[ωB97M-V//r2SCAN+rVV10] HF on the bare AlN(10-10) surface, coverage 1.08 per nm², reacted: split into F (on Al) and H (on N), 1 F-H bond opened (remark: not checked against measurements): reactive adsorption energy relative to the gas-phase molecule (negative = exothermic) = -3.62 eV
[transition-state theory on r2SCAN+rVV10] ZnO(10-10) (wurtzite, P6_3mc, clean surface), etch step CF4(g) → CF3 (on 1 O) + F (on 2 Zn) (CF4 breaking its C-F bond), A_cell = 1.34 nm² (remark: not checked against measurements): log10 of the forward rate per vacant site (s⁻¹) from the gas at a reactant partial pressure of 1 Torr and 25 °C = -28.5, log10 of the forward rate per vacant site (s⁻¹) from the gas at a reactant partial pressure of 1 Torr and 250 °C = -15.3, log10 of the forward rate per vacant site (s⁻¹) from the gas at a reactant partial pressure of 1 Torr and 600 °C = -8.1, log10 k (k in s⁻¹, reaction from the adsorbed state, 25 °C) = -23.6, log10 k (k in s⁻¹, reaction from the adsorbed state, 250 °C) = -8.4, log10 k (k in s⁻¹, reaction from the adsorbed state, 600 °C) = -0.2
[scalar-relativistic r2SCAN] neutral V atom interacting with a neutral As atom in vacuum, spin treatment: unrestricted, state: lowest found: ⟨S**2⟩ at r = 0.6 Å = 0.00, ⟨S**2⟩ at r = 0.7 Å = 0.00, ⟨S**2⟩ at r = 0.8 Å = 0.00, ⟨S**2⟩ at r = 0.9 Å = 0.00, ⟨S**2⟩ at r = 1 Å = 2.01, ⟨S**2⟩ at r = 1.1 Å = 6.02
[transition-state theory on optB88-vdW//r2SCAN+rVV10] a-SiO₂ (4.1 OH/nm²), tetraisopropoxohafnium adsorbed on a full inhibitor layer of acetic acid (bound by AcOH + OH* → C2H3O2* + H2O; 3.4 per nm²), less one molecule per cell,, surface cell area 1.45 nm², p = 10 Pa (remark: not checked against measurements; one patch of a glass that a learned potential made; the slab has a lower form; with estimated vibrations): log10(equilibrium coverage) of the molecularly adsorbed species at 250 °C, as a fraction of sites and with reactions neglected = 0.0